DFT results

PBEsol run on indium(III) sulfide (In2S3) (space group No. 70) finished: calculated direct gap E_g,dir = 1.059 eV [experiment: In2S3 (β, I41/amd): smallest direct gap = 2.03 eV (300 K, optical)]
HSEsol run on Si2Se (space group No. 63) finished: calculated direct gap E_g,dir = 0.437 eV
r2SCAN run on disodium chromate (Na2CrO4) (space group No. 121), (100) facet, t_film = 11.0 Å finished: calculated direct gap E_g,dir = 2.986 eV
GW (G0W0 from r2SCAN) run on SnPt3S8 (space group No. 10) finished: calculated direct gap E_g,dir = 2.134 eV